Calculated properties

[AM05] Nb2CSb [P63/mmc], on the lattice of Hf2CSb: density of states N(E) averaged over approximately EF ± 0.2 eV = 0.698 states/eV per atom